TiNi₄Ir (C2/m), 193Ir Mössbauer resonance by r²SCAN -> isomer shift against Ir metal (Ir) 1.27 mm/s
Fe₃IrSi₄ (R3), 193Ir Mössbauer resonance by r²SCAN -> isomer shift against Ir metal (Ir) -0.13 mm/s